Simulation summary

| Formula | Space group | Case | Functional | Remark | Electron band mass [m_e] | measured |
|---|---|---|---|---|---|---|
| SrCF | C2/m | - | DFT-LDA | - | 0.84 | - |
| BaGe3O4 | P-62c | on the lattice of BaSn3O4 | TASK | - | 0.48 | - |
| HgN2 | C2/m | P = 0.5 GPa | DFT (PBEsol) | doubtful: the gap is so narrow that the bands may be inverted | 0.07 | - |
| ilmenite-type MgGeO3 | R-3 | +0.5% uniaxial strain along [0001] | r2SCAN+rVV10 | - | 0.35 | - |
| AlGeO6Ta | P42nm | +3% uniaxial strain parallel to [001] | DFT (r2SCAN) | - | 0.74 | - |
| chlorine azide | Cmc21 | P = 4 GPa | rev-vdW-DF2 | - | 1.12 | - |
| ordered Hf0.5Ti0.5S2 | P-3m1 | - | r2SCAN+rVV10 | - | 1.06 | - |
| silver tetrathioarsenate | Pmn21 | -1% biaxial strain parallel to (100) | DFT (PBEsol) | doubtful: the gap is so narrow that the bands may be inverted | 0.08 | - |
| hafnium trisulphide | P21/m | +1.5% uniaxial strain parallel to [100] | rev-vdW-DF2 | - | 0.63 | - |
| chalcopyrite CuAlSe2 | I-42d | +1% uniaxial strain along [001], other dimensions held | DFT (r2SCAN) | - | 0.15 | - |
| cadmium metaborate | I4/m | - | GLLB-SC | - | 0.65 | - |
| Ag2BiI6In | R3 | lattice fixed to that of K2InBiI6 | DFT (r2SCAN) | - | 0.50 | - |
| chalcopyrite zinc silicon diphosphide | I-42d | -0.8% biaxial strain parallel to (001) | TASK | doubtful | 0.33 | unstrained ZnSiP2 (I-42d): electron mass 0.11 m_e (300 K, Hall effect) |
| β-stannous selenide | Cmcm | -1.5% biaxial strain parallel to (001) | r2SCAN+rVV10 | doubtful: the gap is so narrow that the bands may be inverted | 0.18 | - |
| Pb3SeTe3Zn | P3m1 | - | DFT (PBEsol) | - | 0.37 | - |
| strontium indium oxide | Ama2 | +0.75% biaxial strain parallel to (001) | DFT (PBEsol) | - | 0.30 | - |
| Cs2RbKCd4P4 | C2/m | -2% biaxial strain in the (010) plane | DFT (r2SCAN) | - | 0.09 | - |
| Sr5N2Se2 | C2/m | - | DFT-LDA | - | 0.21 | - |
| pentafluorophosphorane | P4/n | - | optB88-vdW | - | 1.12 | - |
| SiC | P3m1 | +1.5% shear strain between [11-20] and [0001] | DFT-LDA | doubtful | 0.35 | unstrained SiC (α, P63mc): electron mass 0.6 m_e (averaged effective mass) |
| C2N2O6S2 | C2/c | - | HISS | doubtful | 4.27 | - |
| carbon bisulfide | Pa-3 | - | hybrid DFT (HSE06) | - | 1.94 | - |
| SiSn | I-4 | -0.8% biaxial strain in the (001) plane | GLLB-SC | - | 0.26 | - |
| O8Si2SnZr | I-4 | -3% biaxial strain parallel to (001) | MS-B86bl | - | 0.47 | - |